Computed values

Task: estimate the PBE result for orthorhombic Co4CdNd2Ge4 [Cmcm, no. 63] (remark: 4f levels left out).
Answer: calculated k-mesh bandgap (can be wider than the actual bandgap, values under 0.1 eV given as 0) 0.00 eV

Task: estimate the PBE+U result for Eu2Cd6Zn11 [R-3m].
Answer: calculated k-mesh bandgap (can be wider than the actual bandgap, values under 0.1 eV given as 0) 0.00 eV

Q: What does PBE+U give for monoclinic MnBaLiF6 [Cc, no. 9]?
A: The calculated k-mesh bandgap (can be wider than the actual bandgap, values under 0.1 eV given as 0) is 1.84 eV.

Task: estimate the PBE+U result for hexagonal CrGd3BeS7 [P6_3, no. 173].
Answer: calculated k-mesh bandgap (can be wider than the actual bandgap, values under 0.1 eV given as 0) 1.17 eV

Task: estimate the PBE+U result for BaSr2V6O15 [C2].
Answer: calculated k-mesh bandgap (can be wider than the actual bandgap, values under 0.1 eV given as 0) 1.33 eV

Q: What does r2SCAN give for monoclinic CrNiPO5 [C2/c, no. 15]?
A: The calculated k-mesh bandgap (can be wider than the actual bandgap, values under 0.1 eV given as 0) is 1.97 eV.

Task: estimate the PBE+U result for Ba2NiO3F [P4/nmm].
Answer: calculated k-mesh bandgap (can be wider than the actual bandgap, values under 0.1 eV given as 0) 0.00 eV

Q: What does PBE+U give for Ag3MnF6 [R-3]?
A: The calculated k-mesh bandgap (can be wider than the actual bandgap, values under 0.1 eV given as 0) is 0.00 eV.

Task: estimate the PBE+U result for YV3Fe4O12 [C2/m].
Answer: calculated k-mesh bandgap (can be wider than the actual bandgap, values under 0.1 eV given as 0) 1.85 eV

Q: What does PBE+U give for monoclinic Ta4Ni2K2O13 [C2/m, no. 12]?
A: The calculated k-mesh bandgap (can be wider than the actual bandgap, values under 0.1 eV given as 0) is 3.06 eV.

Task: estimate the PBE result for orthorhombic Ni2CoCa2Ge2 [Pmma, no. 51].
Answer: calculated k-mesh bandgap (can be wider than the actual bandgap, values under 0.1 eV given as 0) 0.00 eV

Task: estimate the PBE+U result for Ba4V2O9 [P63/m].
Answer: calculated k-mesh bandgap (can be wider than the actual bandgap, values under 0.1 eV given as 0) 2.21 eV

Q: What does PBE give for orthorhombic IrV2C2 [Cmcm, no. 63]?
A: The calculated k-mesh bandgap (can be wider than the actual bandgap, values under 0.1 eV given as 0) is 0.00 eV.

Task: estimate the PBE result for tetragonal Co8Mn4Nd [I4/mmm, no. 139] (remark: 4f levels left out).
Answer: calculated k-mesh bandgap (can be wider than the actual bandgap, values under 0.1 eV given as 0) 0.00 eV

Q: What does PBE give for orthorhombic Sn2PbCo [Cmce, no. 64]?
A: The calculated k-mesh bandgap (can be wider than the actual bandgap, values under 0.1 eV given as 0) is 0.00 eV.

Task: estimate the PBE+U result for orthorhombic VK3B2O6 [Pnnm, no. 58].
Answer: calculated k-mesh bandgap (can be wider than the actual bandgap, values under 0.1 eV given as 0) 1.72 eV

Task: estimate the r2SCAN result for rhombohedral Mn3Mg3B4O12 [R3, no. 146].
Answer: calculated k-mesh bandgap (can be wider than the actual bandgap, values under 0.1 eV given as 0) 2.74 eV

Task: estimate the PBE+U result for Cs2Co2P2O7 [Imm2].
Answer: calculated k-mesh bandgap (can be wider than the actual bandgap, values under 0.1 eV given as 0) 2.63 eV

Task: estimate the PBE+U result for orthorhombic FePtBO4 [Pnma, no. 62].
Answer: calculated k-mesh bandgap (can be wider than the actual bandgap, values under 0.1 eV given as 0) 1.09 eV

Q: What does PBE+U give for monoclinic Gd2Mg2Sr9Si10 [C2/m, no. 12]?
A: The calculated k-mesh bandgap (can be wider than the actual bandgap, values under 0.1 eV given as 0) is 0.00 eV.

Task: estimate the PBE+U result for CdZnV2O7 [Ima2].
Answer: calculated k-mesh bandgap (can be wider than the actual bandgap, values under 0.1 eV given as 0) 1.73 eV

Q: What does r2SCAN give for NaMn4Co3O12 [Im-3]?
A: The calculated k-mesh bandgap (can be wider than the actual bandgap, values under 0.1 eV given as 0) is 0.00 eV.

Task: estimate the PBE result for orthorhombic Zn10MnPr3 [Pmmm, no. 47] (remark: 4f levels left out).
Answer: calculated k-mesh bandgap (can be wider than the actual bandgap, values under 0.1 eV given as 0) 0.00 eV

Q: What does PBE+U give for monoclinic Cr2Co3FeO8 [Cm, no. 8]?
A: The calculated k-mesh bandgap (can be wider than the actual bandgap, values under 0.1 eV given as 0) is 0.51 eV.

Task: estimate the PBE result for orthorhombic Co6V2P3 [Pmmn, no. 59].
Answer: calculated k-mesh bandgap (can be wider than the actual bandgap, values under 0.1 eV given as 0) 0.00 eV

Q: What does PBE give for Ni16Nb6Si7 G phase?
A: The calculated k-mesh bandgap (can be wider than the actual bandgap, values under 0.1 eV given as 0) is 0.00 eV.

Task: estimate the PBE+U result for sarcopside-type Ni3P2O8.
Answer: calculated k-mesh bandgap (can be wider than the actual bandgap, values under 0.1 eV given as 0) 4.19 eV

Task: estimate the PBE result for hexagonal Bi5MnLa3 [P6_3/mcm, no. 193].
Answer: calculated k-mesh bandgap (can be wider than the actual bandgap, values under 0.1 eV given as 0) 0.00 eV

Task: estimate the PBE+U result for rhombohedral V2Nb2BaO11 [R-3m, no. 166].
Answer: calculated k-mesh bandgap (can be wider than the actual bandgap, values under 0.1 eV given as 0) 2.11 eV

Q: What does PBE+U give for cubic Ti3MnO4F6 [Fm-3m, no. 225]?
A: The calculated k-mesh bandgap (can be wider than the actual bandgap, values under 0.1 eV given as 0) is 2.64 eV.

Task: estimate the PBE result for Cr2CoB [I-4].
Answer: calculated k-mesh bandgap (can be wider than the actual bandgap, values under 0.1 eV given as 0) 0.00 eV

Task: estimate the PBE result for hexagonal Co13YSr2B2 [P6/mmm, no. 191].
Answer: calculated k-mesh bandgap (can be wider than the actual bandgap, values under 0.1 eV given as 0) 0.00 eV